a bilayer of GaSe-type Ga2SSe (S-Ga-Ga-Se from the bottom) on H-MoTe2 in AbA AccA stacking (sites lettered from the bottom, anions in capitals, strained to a common lattice) was studied in rev-vdW-DF2 (remark: not checked against measurements), where its electrostatic potential step (vacuum above minus below) equals 258.2 mV.
a bilayer of GaSe-type Ga2SSe (Se-Ga-Ga-S from the bottom) on PtSe2 in AbC CbbC stacking (sites lettered from the bottom, anions in capitals, strained to a common lattice) was studied in HSE06-D3(BJ) on r²SCAN+rVV10 geometries (remark: not checked against measurements; rough at this method's coarser settings), where its electrostatic potential step (vacuum above minus below) equals -165.6 mV.